First-principles data

| Formula | Space group | Case | Functional | Remark | Result |
|---|---|---|---|---|---|
| MgCe | Pm-3m | neutral Mg vacancy, 32-atom cell | DFT (PBEsol) | doubtful | density of states within about 0.4 eV of the Fermi energy 5.194 states/eV per atom |
| cubic NaBaHgBi | #216 | neutral Vac_Na defect, 32-atom cell, from the pure elements | optB88-vdW | doubtful: it includes the strain energy of another functional's geometry | formation enthalpy 1.89 eV |
| tetragonal Ta₂WC₃ | #139 | (001) surface, 19.8 Å film | MACE-MPA-0 (machine-learned potential) | - | surface energy γ 1.86 J/m^2 |
| rhombohedral Mg₃Pb₄S₇ | #166 | neutral Vac_S defect (site 4 of 4), 42-atom cell, from the pure elements | hybrid DFT (HSE06) | doubtful: it includes the strain energy of another functional's geometry | formation enthalpy 3.42 eV |
| rhombohedral PdPbF₆ | #148 | O_F defect, 1 in 24 | SevenNet-0 (machine-learned potential) | - | energy of substitution 2.45 eV |
| Y2Cu2GeSn | P3m1 | neutral Sn vacancy, 24-atom cell, from the pure elements | DFT (r2SCAN) | - | formation enthalpy 3.13 eV |
| Y3Ag2In | P4/mmm | - | SevenNet-l3i5 (machine-learned potential) | - | bulk modulus B_0 62 GPa |
| Mg2In6Ga | Immm | - | DFT (PBEsol) | - | ΔH_f -0.04 eV/atom |
| monoclinic InGaLu₂O₆ | #12 | - | hybrid DFT (HSE06) | - | calculated density 9.231 g/cm³; mean nearest-neighbour distance 2.087 angstrom; a 10.05 angstrom; cell parameter along the b axis 3.114 angstrom; lattice parameter c 7.249 angstrom; cell angle beta (conventional cell) 91.59 degrees |
| Y2Cu4SnGe3 | C222 | Zn substituting for Cu (site 3 of 3), 1 in 12 | PET-OMAD-S (machine-learned potential) | - | energy of substitution 0.35 eV |
| monoclinic Sr₂Ni₂SnSi₃ | #8 | - | DFT (PBEsol) | - | volume per atom 19.2 A^3/atom |
| Sn5Ge9Si2 | Cm | neutral Sn vacancy (site 2 of 5), 48-atom cell | DFT (r2SCAN) | - | average outward relaxation of the first-neighbor shell around the defect -0.573 angstrom; maximum atomic displacement in the host lattice 0.593 angstrom |
| triclinic Sr₃Ag₃Zn₇Ga | #1 | close pair | hybrid DFT (HSE06) | - | density of states within about 0.4 eV of the Fermi energy 0.363 states/eV per atom |
| tetragonal Sc₄AsTe₃ | #139 | (100) surface, 5.7 Å film | DFT (PBEsol) | - | surface energy γ 0.39 J/m^2 |
| Cs2PdHgCl6 | I4/mmm | (100) surface, 3.7 Å film | DFT (PBEsol) | - | computed bandgap energy 1.59 eV |
| orthorhombic Au₁₄CuGe | #38 | neutral Vac_Au defect (site 4 of 7), 32-atom cell, from the pure elements | r2SCAN+D3(BJ) | - | formation enthalpy 0.37 eV |